First-principles data

Calculations on a Ga atom (bonded to 4 O; 3.16 Å from the defect) at an O vacancy holding one H (charge +1; as H on metal; the missing O was bonded to 2 In, 1 Ga and 1 Zn; nearest metals Ga at 1.7 Å, Zn at 2.0 Å, In at 2.6 Å, In at 2.9 Å and Ga at 3.2 Å) in a-InGaZnO4 (low density, 5.53 g/cc) with LAK on r²SCAN geometries (remark: such values missed their lab check; a learned potential made the glass) yield a NQCC C_Q for Ga-71 of -27.6 MHz.